Simulation summary

Calculations on ScZn₃N₃ (space group R-3, #148) with r2SCAN yield a volume of 11.5 Å³/atom. With r2SCAN, we obtain for Ta₃TiC (space group P2/m, #10) (remark: the magnetic order is undecided) a net magnetic moment μ of 0.03 Bohr magnetons per atom.